Computed values

According to RPBE//r2SCAN+rVV10, the reaction NMe3 → C3H8N* + H* (by C-H scission; NMe3 = trimethylamine) on pristine Ru(0001) (surface cell area 1.01 nm²) (remark: not checked against measurements) has a reaction energy from the separated reactants to the adsorbed products, with the surface annealed of -0.16 eV.
According to optB88-vdW//rev-vdW-DF2, the reaction Mo((CH3)3CN)(N(CH3)2)2* → Mo((CH3)3CN)(N(CH3)2)* + N(CH3)2* on Mo(321) (remark: this method puts whole depositions too far uphill; a ligand is bound by another atom than usual) has a reaction energy with each species adsorbed separately of -1.25 eV.
At the r2SCAN+rVV10 level, the reaction OH* + CF3COOH → O2CCF3* + H2O on a-SiO<sub>2</sub> with a surface OH coverage of 4.1 per nm² (surface cell area 1.45 nm²) (remark: not checked against measurements; one patch of a glass that a learned potential made; the slab has a lower form) shows a reaction energy to the adsorbed products, relative to the separated reactants of -0.55 eV, a ΔE<sub>rxn</sub> (separated reactants → separated products) of 0.11 eV, a reaction energy from the separated reactants to the separated products, with the surface annealed of -0.07 eV and a by-product desorption energy of 0.67 eV.